Crystal; Space group; Method; Result
RbLi₂CuS₂ (rubidium lithium copper sulfide); I4/mmm; DD-r2SCANH; theoretical band gap Eg 4.87 eV
Zr₄N (zirconium nitride); Pm-3m; TM; cell volume per atom 18.8 A^3/atom